Calculated properties

Within r²SCAN, LaCu5Ga2 (Immm, no. 71) is found to have a field gradient Vzz (La) of -11.3 ×10²¹ V/m², a field gradient's asymmetry (La) of 0.03, a quadrupole coupling size (La) of 56.1 MHz, a highest NQR line (La) of 12.0 MHz, a field gradient Vzz (Ga) of -5.46 ×10²¹ V/m² and a field gradient's asymmetry (Ga) of 0.07. LaMg2Zn2Sn2 (R-3m, no. 166) was studied in r²SCAN, where its wavelength (dip in reflectance) equals 620 nm and its reflectance (dip in reflectance) equals 56 %. Within r²SCAN, Y2RhIrAl4 (Amm2, no. 38) is found to have a nearest neighbours (Ir–Al) of 2.54 Å, a nearest neighbours (Rh–Al) of 2.54 Å, a nearest neighbours (Y–Rh) of 2.82 Å and a nearest neighbours (Y–Ir) of 2.86 Å. Within r²SCAN, Ac2Ag2In (Cmmm, no. 65) is found to have a mean Bader charge (Ac) of 1.49 e, a mean Bader charge (Ag) of -0.93 e and a mean Bader charge (In) of -1.12 e. Within r2SCAN+rVV10, C16H12FeN8 (C2/c, no. 15) is found to have a mean Bader charge (Fe) of 1.41 e, a mean Bader charge (C) of 0.56 e, a mean Bader charge (N) of -1.39 e and a mean Bader charge (H) of 0.06 e. Within r²SCAN, CaMoON2 (P1, no. 1) is found to have a mean Bader charge (Ca) of 1.58 e, a mean Bader charge (Mo) of 2.41 e, a mean Bader charge (O) of -1.28 e and a mean Bader charge (N) of -1.36 e. Within r²SCAN, NbNi4Pd (F-43m) (remark: metallic, and in good metals electrons carry most of the heat) is found to have a bulk over shear modulus of 2.02, a longitudinal sound speed of 6.24 km/s, a transverse sound speed of 3.40 km/s, a mean sound speed of 3.80 km/s, a Debye temperature of 492 K and a minimum lattice thermal conductivity of 1.4 W/(m K). Ag3RuI2F6 (C2/m, no. 12) was studied in HSE, where its theoretical band gap equals 0.87 eV. Ir2Cu3 (R-3m, no. 166) was studied in r²SCAN, where its mean Bader basin volume (Ir) equals 14.7 Å³ and its mean Bader basin volume (Cu) equals 11.7 Å³. Within r²SCAN, LaMgCo2 (Amm2, no. 38) is found to have a net moment of 0.00 μB per atom. Within r2SCAN+U, MnScIrO6 (P-31c, no. 163) is found to have a mean Bader basin volume (Mn) of 7.3 Å³, a mean Bader basin volume (Sc) of 8.0 Å³, a mean Bader basin volume (Ir) of 11.1 Å³ and a mean Bader basin volume (O) of 11.2 Å³. Within r²SCAN, Ti3NbC2 (R-3m, no. 166) is found to have a states at the Fermi level per eV per atom of its element (Ti 3d) of 1.05, a states at the Fermi level per eV per atom of its element (Nb 4d) of 0.75 and a states at the Fermi level per eV per atom of its element (C 2p) of 0.091.